{"formula": "trigonal Cu2 Mg1 Se2", "sg": "P-3m1, no. 164", "xc": "DFT (LDA)", "m_e* [m_e]": 0.08}
{"formula": "cubic Ga1 Nb1 O4", "sg": "F-43m, no. 216", "xc": "BEEF-vdW", "m_e* [m_e]": 0.80}
{"formula": "monoclinic Ga1 In1 Li2 Se2 Te2", "sg": "C2, no. 5", "xc": "r2SCAN+rVV10", "m_e* [m_e]": 0.26}
{"formula": "tetragonal Al1 Ga1 Lu3 N5", "sg": "I4mm, no. 107", "xc": "DFT (r2SCAN)", "m_e* [m_e]": 0.16}
{"formula": "monoclinic Ca1 P1 Zn1", "sg": "C2/m, no. 12", "xc": "r2SCAN+rVV10", "remark": "doubtful", "m_e* [m_e]": 0.47}
{"formula": "trigonal S1 Se1 Te4 Zn6", "sg": "P3m1, no. 156", "xc": "DFT-PBEsol", "m_e* [m_e]": 0.11}
{"formula": "trigonal S4 Se6 Sn4 Ti1", "sg": "P3m1, no. 156", "xc": "r2SCAN+D3(BJ)", "remark": "doubtful", "m_e* [m_e]": 0.38}
{"formula": "tetragonal Ge1 N2 O1 Ti1", "sg": "I4mm, no. 107", "xc": "DFT (r2SCAN)", "m_e* [m_e]": 0.28}
{"formula": "trigonal Ga1 P4 Sb3", "sg": "P3m1, no. 156", "xc": "DFT (r2SCAN)", "m_e* [m_e]": 0.47}
{"formula": "hexagonal Cs1 Cu1 Te1", "sg": "P63/mmc, no. 194", "xc": "DFT-PBEsol", "remark": "doubtful", "m_e* [m_e]": 0.41}
{"formula": "orthorhombic Mg1 Mo1 O4", "sg": "Cmcm, no. 63", "xc": "DFT (LDA)", "remark": "doubtful", "m_e* [m_e]": 3.04}
{"formula": "CaBePH", "sg": "P3m1", "xc": "HLE17", "m_e* [m_e]": 0.64}
{"formula": "rhombohedral Co3 Ir1 Sb4 Se3 Te1", "sg": "R3, no. 146", "xc": "MS2", "m_e* [m_e]": 2.79}
{"formula": "tetragonal Ag1 Cd1 Na1 S4 Sn1", "sg": "I-4, no. 82", "xc": "BLYP", "m_e* [m_e]": 0.18}
{"formula": "trigonal As4 Ge1 S1 Te6", "sg": "P-3m1, no. 164", "xc": "rVV10", "m_e* [m_e]": 0.11}
{"formula": "monoclinic Cd2 Pb1 Rb2 Te4", "sg": "C2/m, no. 12", "xc": "HISS", "remark": "doubtful", "m_e* [m_e]": 0.36}
{"formula": "HgBeZn2S2Se2", "sg": "P2", "xc": "DFT (LDA)", "m_e* [m_e]": 0.13}
{"formula": "cubic Li2 Na1 P1", "sg": "Fm-3m, no. 225", "xc": "DFT (r2SCAN)", "m_e* [m_e]": 0.32}
{"formula": "CsRbLi4Cl6", "sg": "C2/m", "xc": "PBEsol+D3(BJ)", "m_e* [m_e]": 0.43}
{"formula": "ZnSiAsSb", "sg": "Cc", "xc": "DFT-PBEsol", "remark": "doubtful", "m_e* [m_e]": 0.05}
{"formula": "CsAgBr2", "sg": "R-3m", "xc": "r2SCAN+rVV10+SOC", "m_e* [m_e]": 0.31}
{"formula": "orthorhombic H2 I1 Rb1 Se1", "sg": "Pmma, no. 51", "xc": "DFT (r2SCAN)", "m_e* [m_e]": 0.39}
{"formula": "ThIn2F6", "sg": "P-62m", "xc": "DFT-PBEsol", "m_e* [m_e]": 0.55}
{"formula": "Ga2GeS", "sg": "I-42d", "xc": "hybrid DFT (HSE06)", "m_e* [m_e]": 0.09}